When a surface Co atom (bonded to 9 Co, and to Cl of the adsorbate; 0.1 Å above the adsorbate-free surface's top heavy atom; one of 4 alike) beside reacted WOCl4 (split into Cl3OW (on Co) and Cl (on Co)) on clean Co(0001) (areal coverage of 1.19 per square nanometer) is calculated with r2SCAN ΔSCF on r2SCAN+rVV10 geometries (remark: its lab check passed, but had no case like this; other products may be lower; about the mean of a spin-split line), the core-level Co 2p3/2 binding-energy shift (relative to the substrate's own line) is -0.13 eV, the initial-state part of the Co 2p3/2 shift (relative to the substrate's own line) is -0.16 eV and the final-state (screening) part of the Co 2p3/2 shift (relative to the substrate's own line) is 0.03 eV.